Computed values

* Pt2Mo5Ti (space group P-4m2, No. 115): PBEsol lowest Γ-point phonon frequency excluding acoustic modes (imaginary reported as negative) 91.99 cm-1